Computed values

freestanding (011)-oriented monoclinic Hf0.5Zr0.5O2 (P21/c) thin film with a thickness of 8 cation layers, layered Hf/Zr ordering, 3 adsorbed HF per face, 38 Å² surface cell by r2SCAN on r2SCAN+rVV10 geometries (remark: not checked against measurements) => surface energy (mean of both faces, relative to the crystal and free HF at 0 K) -0.96 J/m², energy relative to the bulk monoclinic (P21/c) phase and free HF at 0 K -282.0 meV per cation, energy change from the bare film (per HF taken up, negative if favorable) -2.055 eV
a free-standing (0001) film of 2 cation layers cut from wurtzite (P63mc) AlN, 2×2 cell, with 3 × (OH⁻ added on the positive face and H⁺ added on the negative face) per 33 Å² cell by LDA on r2SCAN+rVV10 geometries (remark: not checked against measurements; it may have no barrier to the lower form; only metastable) => surface energy (mean of both faces, relative to the crystal and free H2O at 0 K) -0.05 J/m², energy relative to the bulk wurtzite (P63mc) phase and free H2O at 0 K -23.9 meV per cation
nonpolar o-phase (Pbcn) ZrO2 (010) film with 8 layers of metal ions and vacuum on both sides, 5.0 x 5.6 x 5.2 Å reference cell for hkl, uncovered surfaces by PBEsol on r2SCAN+rVV10 geometries (remark: not checked against measurements; the Pbcn crystal isn't quite a minimum; it may have no barrier to the lower form; only metastable) => surface energy (mean of both faces) 2.40 J/m², energy relative to the bulk monoclinic (P21/c) phase 648.5 meV per cation
freestanding (001)-oriented film of TiO2 in the α-PbO2 structure (Pbcn, 6 cation layers thick), Miller indices referred to a 4.5 × 5.5 × 4.9 Å cell, 2×1 surface cell, 2 HF adsorbed per 50 Å² cell on each surface by r2SCAN+rVV10 (remark: not checked against measurements) => surface energy (mean of both faces, relative to the crystal and free HF at 0 K) 0.27 J/m², energy change from the bare film (per HF taken up, negative if favorable) -1.981 eV
Ir(320) surface (space group Fm-3m), non-reconstructed, misoriented from the (110) plane by RPBE on rescaled PBEsol geometries (remark: not checked against measurements) => surface energy 2.72 J/m²
nonpolar o-phase (Pbcn) HfO2 (011) film with 3 layers of metal ions and vacuum on both sides, 4.9 x 5.7 x 5.2 Å reference cell for hkl, uncovered surfaces by r2SCAN+rVV10 (remark: not checked against measurements; it may have no barrier to the lower form; only metastable) => surface energy (mean of both faces) 2.22 J/m², energy relative to the bulk monoclinic (P21/c) phase 1870.3 meV per cation, energy above the lowest structure found for this film 318 meV per cation, magnitude of the difference between its faces' vacuum levels 0.14 eV
Ni(331) surface (space group Fm-3m), non-reconstructed, misoriented from the (111) plane by GGA-PBEsol (remark: not checked against measurements) => surface energy 2.65 J/m²; vs measured: Ni (Fm-3m): mean surface energy = 2.28 J/m² (crystal-vapor)
freestanding (001)-oriented film of GeO2 in the α-PbO2 structure (Pbcn, 6 cation layers thick), Miller indices referred to a 4.3 × 5.3 × 4.8 Å cell, 2×1 surface cell, 2 H2O adsorbed per 46 Å² cell on each surface by one-shot HSE06 on r2SCAN+rVV10 orbitals and geometries (remark: the same calculation in r2SCAN+rVV10 missed its lab check) => surface energy (mean of both faces, relative to the crystal and free H2O at 0 K) 0.45 J/m², energy change from the bare film (per H2O taken up, negative if favorable) -1.085 eV